- Ti(C2H5)Br3(a) → TiBr3(a) + C2H5(a) at the Al-terminated Al3Ti(110) surface: harmonic transition-state theory on RPBE//rev-vdW-DF2 log10(kf/s⁻¹) at 200 °C 9.3, log10(kf/s⁻¹) at 300 °C 10.1, log10(kf/s⁻¹) at 400 °C 10.6
- the reaction Al(CH3)* → Al* + CH3* on Ru(10-11): harmonic transition-state theory on rev-vdW-DF2 (remark: this method missed its lab check on barriers) log10(kf/s⁻¹) at 200 °C 5.4, log10(kf/s⁻¹) at 300 °C 6.5, log10(kf/s⁻¹) at 400 °C 7.2, 300 °C reverse rate constant per site at unit coverages, log10(k/s⁻¹) 5.8
- reaction OSiO* → SiO* + O* on Ru/Si-terminated CsCl-type RuSi(110): harmonic transition-state theory on rev-vdW-DF2 (remark: this method missed its lab check on barriers; the surface itself rearranges; a pose that displaces a surface atom is lower) log10(kf/s⁻¹) at 200 °C 1.4, log10(kf/s⁻¹) at 300 °C 3.5, log10(kf/s⁻¹) at 400 °C 4.9
- reaction Rh(CH2CHCHCH2)(Cp)* + O* → Rh(cyclo[CCHCHCHCH])(CH2CHCHCH2)* + OH* on Rh(111): harmonic transition-state theory on r2SCAN+rVV10//rev-vdW-DF2 (remark: the same calculation in rev-vdW-DF2 missed its lab check on barriers; the slab's lower magnetic state isn't used) log10 k_fwd (s⁻¹ per site, unit coverages) at 200 °C -0.5, log10 k_fwd (s⁻¹ per site, unit coverages) at 300 °C 1.8, log10 k_fwd (s⁻¹ per site, unit coverages) at 400 °C 3.5, 300 °C reverse rate constant per site at unit coverages, log10(k/s⁻¹) -4.6